Computed values

r²SCAN+rVV10 predicts that C8H8O3S [P21/c, No. 14] has a mean electron mass of 7.00 m_e. r²SCAN+rVV10 predicts that spinel Y2CdS4 [Fd-3m] has a shear modulus of 23.3 GPa, a Young's modulus of 63.0 GPa, a Poisson ratio of 0.35, a density of 3.95 g/cm³, a hydrostatic bulk modulus of 70.0 GPa and a universal anisotropy index of 0.55. In experiments on it, the density is 3.94 g/cm³ (spinel, X-ray density). r²SCAN+U predicts that CaLa2VO6 [R-3, No. 148] has a volume of 13.3 Å³/atom. r²SCAN shifted to the HSE06 gap predicts that LiAcSbH [P3m1, No. 156] has a refractive index at 589 nm (across c) of 3.67 and a refractive index at 589 nm (along c) of 3.84.